Calculated properties

* Y3Cu2Al [P4/mmm, #123], (110) face, slab thickness = 4.9 Å: PBEsol density of states within about 0.2 eV of the Fermi level 1.214 states/eV per atom
* Au2AgZn4 [R-3m, #166], (0001) face, slab thickness = 13.8 Å: HSE06 density of states within about 0.2 eV of the Fermi level 0.254 states/eV per atom
* RuRh2Pd [R-3m], (11-20) surface, 6.7 Å film: PBEsol (remark: doubtful) density of states within about 0.2 eV of the Fermi level 1.492 states/eV per atom
* Ta2WTiC4, thin film exposing the (100) face, ~9 Å thick, outermost Ti replaced by Zr: MS-B86bl density of states within about 0.2 eV of the Fermi level 0.405 states/eV per atom